{"compound": "monoclinic gallium sesquisulfide", "method": "GGA-PBEsol", "electron effective mass [m_e]": 0.22}
{"compound": "Ag2UO4", "space_group": "I4/mmm", "method": "r2SCAN meta-GGA", "electron effective mass [m_e]": 0.50}